First-principles data

Q: What does r2SCAN give for NiCoSi (Pnma)?
A: The G-modulus is 95 GPa and the Young's modulus is 247 GPa.

Task: estimate the r²SCAN+rVV10 result for BiSc2Te (Pbcm).
Answer: G-modulus 40 GPa and Young's modulus 101 GPa

Task: estimate the r2SCAN result for Ag2CdSiTe4 (I-4).
Answer: G-modulus 14 GPa and Young's modulus 39 GPa

Q: What does r2SCAN give for Ni7Ti6 (R-3m)?
A: The G-modulus is 87 GPa and the Young's modulus is 225 GPa.

Task: estimate the r2SCAN result for Ni3Ta4 (P6/mmm).
Answer: G-modulus 128 GPa and Young's modulus 324 GPa

Q: What does r²SCAN+U give for Ni2BiBP2O10 (P21/m)?
A: The G-modulus is 65 GPa and the Young's modulus is 166 GPa.

Task: estimate the r²SCAN+rVV10 result for Co2BaN2 (I4/mcm).
Answer: G-modulus 29 GPa and Young's modulus 79 GPa

Q: What does r2SCAN give for SnVTiC (P63mc)?
A: The G-modulus is 89 GPa and the Young's modulus is 223 GPa.